Calculated properties

[PBE+D3] LiBaGaP2 in I-4m2, +1% uniaxial strain along [001]: theoretical smallest direct gap = 0.672 eV